ωB97M-V/SMD//B3LYP-D4 with no outer waters predicts that the aqueous conversion of [Ge(H2PO4)(OH)3(H2O)] (trigonal bipyramidal, singlet, ligand bound by 1 phosphoryl O, protonated at phosphoryl O ×2) to [Ge(H2PO4)(OH)3(H2O)2] (octahedral, singlet, ligand bound by 1 phosphoryl O, protonated at phosphoryl O ×2) (balanced by liquid water; ligand, in any protonation state: phosphate) (remark: not checked against measurements) has a standard Gibbs energy change at 25 °C of 26.2 kJ/mol.
LC-ωPBE-D3(BJ)/SMD//B3LYP-D4 with no outer waters gives the aqueous conversion of [Ce(C2O4)(H2O)6]⁺ (dodecahedral, doublet, ligand bound by 2 carboxyl O) to [Ce(C2O4)(H2O)7]⁺ (capped square antiprismatic, doublet, ligand bound by 2 carboxyl O) (balanced by liquid water; ligand, in any protonation state: oxalate) (remark: not checked against measurements) a standard Gibbs energy change at 25 °C of 8.1 kJ/mol.
PBE0-D3(BJ)/SMD//B3LYP-D4 with no outer waters gives the aqueous conversion of [Mn(NH3)(OH)(H2O)4]²⁺ (octahedral, quintet) to [Mn(NH3)(OH)(H2O)3]²⁺ (square pyramidal, quintet) (water in the balanced reaction taken as liquid) (remark: not checked against measurements) a standard Gibbs energy change at 25 °C of 17.9 kJ/mol.
ωB97M-V/SMD//B3LYP-D4 with 12 explicit outer waters and a learned potential's vibrations predicts that the aqueous conversion of [FeCl(OH)(H2O)4] (octahedral, quintet) to [FeCl(OH)(H2O)3] (trigonal bipyramidal, quintet) (balanced by liquid water) (remark: not checked against measurements; unsure by about 10 kJ/mol) has a standard Gibbs energy change at 25 °C of 15.0 kJ/mol.
LC-ωPBE-D3(BJ)/SMD//B3LYP-D4 with no outer waters gives the aqueous conversion of [Ca(C4H4O6)(H2O)5] (dodecahedral, singlet, ligand bound by 2 alcohol OH and 1 carboxyl O, protonated at coordinated alcohol O ×2) to [Ca(C4H4O6)(H2O)5] (capped trigonal prismatic, singlet, ligand bound by 2 carboxyl O, protonated at alcohol O ×2) (ligand, in any protonation state: L-tartrate) (remark: not checked against measurements) a standard Gibbs energy change at 25 °C of 1.2 kJ/mol.
PBE0-D3(BJ)/SMD//B3LYP-D4 with no outer waters gives the aqueous conversion of [Sr(C6H4O2)(H2O)6] (distorted dodecahedral, singlet, ligand bound by 2 phenolic O) to [Sr(C6H5O2)(OH)(H2O)6] (capped square antiprismatic, singlet, ligand bound by 1 phenolic O and 1 phenolic OH, protonated at coordinated phenolic O) (balanced by liquid water; ligand, in any protonation state: catecholate) (remark: not checked against measurements) a standard Gibbs energy change at 25 °C of 29.6 kJ/mol.
r2SCAN-D4/SMD//B3LYP-D4 with no outer waters predicts that the aqueous conversion of [In(C4H5O6)(H2O)5]²⁺ (octahedral, singlet, ligand bound by 1 carboxyl O, protonated at alcohol O ×2 and carboxyl O) to [In(C4H5O6)(H2O)6]²⁺ (capped trigonal prismatic, singlet, ligand bound by 1 carboxyl O, protonated at alcohol O ×2 and carboxyl O) (balanced by liquid water; ligand, in any protonation state: L-tartrate) (remark: not checked against measurements) has a standard Gibbs energy change at 25 °C of 7.2 kJ/mol.
r2SCAN-D4/SMD//B3LYP-D4 with no outer waters gives the aqueous conversion of [Ga(C5H7O2)(OH)(H2O)3]⁺ (octahedral, singlet, ligand bound by 2 carbonyl O) to [Ga(C5H7O2)(OH)(H2O)2]⁺ (trigonal bipyramidal, singlet, ligand bound by 2 carbonyl O) (balanced by liquid water; ligand, in any protonation state: acetylacetonate) (remark: not checked against measurements) a standard Gibbs energy change at 25 °C of 15.5 kJ/mol.
PBE0-D3(BJ)/SMD//B3LYP-D4 with no outer waters predicts that the aqueous conversion of [Co(SO4)2(H2O)4]²⁻ (octahedral, quartet, ligand bound by 2 sulfuryl O) to [Co(SO4)2(H2O)3]²⁻ (square pyramidal, quartet, ligand bound by 2 sulfuryl O) (balanced by liquid water; ligand, in any protonation state: sulfate) (remark: not checked against measurements) has a standard Gibbs energy change at 25 °C of 14.3 kJ/mol.
PBE0-D3(BJ)/SMD//B3LYP-D4 with no outer waters gives the aqueous conversion of [Co(C4H5NO4)(H2O)3] (octahedral, quartet, ligand bound by 1 amine N and 2 carboxyl O) to [Co(C4H5NO4)(H2O)4] (octahedral, quartet, ligand bound by 1 amine N and 1 carboxyl O) (balanced by liquid water; ligand, in any protonation state: iminodiacetate) (remark: not checked against measurements) a standard Gibbs energy change at 25 °C of 34.6 kJ/mol.
r2SCAN-D4/SMD//B3LYP-D4 with no outer waters gives the aqueous conversion of [In(HP2O7)(OH)(H2O)3]⁻ (octahedral, singlet, ligand bound by 2 phosphoryl O, protonated at phosphoryl O) to [In(H2P2O7)(OH)2(H2O)2]⁻ (octahedral, singlet, ligand bound by 2 phosphoryl O, protonated at phosphoryl O ×2) (balanced by liquid water; ligand, in any protonation state: pyrophosphate) (remark: not checked against measurements) a standard Gibbs energy change at 25 °C of -3.2 kJ/mol.
LC-ωPBE-D3(BJ)/SMD//B3LYP-D4 with no outer waters gives the aqueous conversion of [ZrF4(H2O)4] (dodecahedral, singlet) to [ZrF4(H2O)2] (octahedral, singlet) (balanced by liquid water) (remark: not checked against measurements) a standard Gibbs energy change at 25 °C of -39.7 kJ/mol.
PBE0-D3(BJ)/SMD//B3LYP-D4 with no outer waters gives the aqueous conversion of [Y(NH2OH)(H2O)7]³⁺ (square antiprismatic, singlet, ligand bound by 1 O on N, protonated at amine N) to [Y(NH2OH)(H2O)6]³⁺ (capped octahedral, singlet, ligand bound by 1 O on N, protonated at amine N) (balanced by liquid water; ligand, in any protonation state: hydroxylamine) (remark: not checked against measurements) a standard Gibbs energy change at 25 °C of 1.8 kJ/mol.
ωB97M-V/SMD//B3LYP-D4 with 12 explicit outer waters and a learned potential's vibrations predicts that the aqueous conversion of [Pb(C2H3O2)(H2O)3]⁺ (square pyramidal, singlet, ligand bound by 2 carboxyl O) to [Pb(C2H3O2)(H2O)5]⁺ (pentagonal pyramidal, singlet, ligand bound by 1 carboxyl O) (balanced by liquid water; ligand, in any protonation state: acetate) (remark: not checked against measurements; unsure by about 10 kJ/mol) has a standard Gibbs energy change at 25 °C of 18.0 kJ/mol.
PBE0-D3(BJ)/SMD//B3LYP-D4 with no outer waters gives the aqueous conversion of [Cu(P2O7)(H2O)4]²⁻ (octahedral, doublet, ligand bound by 2 phosphoryl O) to [Cu(P2O7)(H2O)3]²⁻ (square pyramidal, doublet, ligand bound by 2 phosphoryl O) (balanced by liquid water; ligand, in any protonation state: pyrophosphate) (remark: not checked against measurements) a standard Gibbs energy change at 25 °C of 18.0 kJ/mol.
ωB97M-V/SMD//B3LYP-D4 with 12 explicit outer waters and a learned potential's vibrations predicts that the aqueous conversion of [Sn(C2H4O7P2)(H2O)2]²⁻ (seesaw, singlet, ligand bound by 2 phosphoryl O, protonated at alcohol O) to [Sn(C2H4O7P2)]²⁻ (trigonal pyramidal, singlet, ligand bound by 1 alcohol O and 2 phosphoryl O, protonated at phosphoryl O) (balanced by liquid water; ligand, in any protonation state: 1-hydroxyethane-1,1-diphosphonate) (remark: not checked against measurements; unsure by about 10 kJ/mol) has a standard Gibbs energy change at 25 °C of 38.0 kJ/mol.